{"compound": "Ti₃HfC₂As₂", "space_group": "P3m1, trigonal", "method": "DFT-PBEsol", "calculated bandgap [eV]": 0.00}
{"compound": "Sr₂Si₃GeO₁₀", "space_group": "P-1, triclinic", "method": "DFT-HSE06", "calculated bandgap [eV]": 5.81}